DFT-r2SCAN predicts that the yttrium aluminum nitride Y2AlN3 (space group Immm) (biaxially strained by +2.4% in the (010) plane, cell otherwise fixed) (remark: without LO-TO splitting) has a top optical phonon of 554 cm⁻¹.

DFT-r2SCAN predicts that Cu2HgSiSeTe3 (space group Cm) (under uniaxial strain of -2.4% in the [100] direction) (remark: without LO-TO splitting) has a top optical phonon of 374 cm⁻¹.

rVV10 predicts that Br2ICl (space group C2/m) (ε_biax = -1.5% in the (001) plane) (remark: doubtful: it relaxed to a cell whose proportions differ from the given one's by over 8%; without LO-TO splitting) has a top optical phonon of 239 cm⁻¹.

DFT-PBEsol predicts that intermetallic V2MoCu (space group P4/nmm) (remark: without LO-TO splitting) has a top optical phonon of 302 cm⁻¹.

DFT-PBEsol gives LaCu2BiO2S2 (space group P4mm) (remark: without LO-TO splitting) a top optical phonon of 447 cm⁻¹.

DFT-PBEsol predicts that the magnesium cobalt boride MgCo2B2 (space group I4/mmm) (remark: without LO-TO splitting) has a top optical phonon of 577 cm⁻¹.

PET-OMat-S (machine-learned potential) gives intermetallic Sc5Co4Cu (space group P4/mmm) (remark: without LO-TO splitting) a top optical phonon of 303 cm⁻¹.

DFT-PBEsol predicts that intermetallic BaMgCu2 (space group R-3m) (remark: without LO-TO splitting) has a top optical phonon of 287 cm⁻¹.

DFT-PBEsol gives PdPt3 (space group I4/mmm) (remark: without LO-TO splitting) a top optical phonon of 208 cm⁻¹.

DFT-r2SCAN gives Nb4AsP3 (space group C2) (ε_biax = +1.5% in the (001) plane) (remark: without LO-TO splitting) a top optical phonon of 378 cm⁻¹.

DFT-PBEsol predicts that Ba2CaSeO6 (space group Fm-3m) (remark: without LO-TO splitting) has a top optical phonon of 710 cm⁻¹.

DFT-r2SCAN predicts that Mg2SnTe2Se2 (space group P2) (at 6 GPa) (remark: without LO-TO splitting) has a top optical phonon of 349 cm⁻¹.

DFT-PBEsol predicts that Nb2Cu3 (space group Immm) (on the lattice of Nb2Pd3) (remark: without LO-TO splitting) has a top optical phonon of 184 cm⁻¹.

DFT-PBEsol predicts that In2Al2As3Bi (space group R3m) (remark: without LO-TO splitting) has a top optical phonon of 336 cm⁻¹.

DFT-PBEsol predicts that the calcium platinum tungsten oxide CaPtWO6 (space group P312) (remark: without LO-TO splitting) has a top optical phonon of 746 cm⁻¹.

DFT-HSE06 gives Mg2CaBN3 (space group P63/mmc) (biaxially strained by -1.5% in the (0001) plane, cell otherwise fixed) (remark: without LO-TO splitting) a top optical phonon of 1844 cm⁻¹.